We ran r²SCAN on BeAl2SiN4 in I-4 and found that its ρ is 3.26 g/cc, its energy above the convex hull of competing phases is 39 meV atom⁻¹ and its crystal binding energy relative to isolated atoms is 5.83 eV per atom.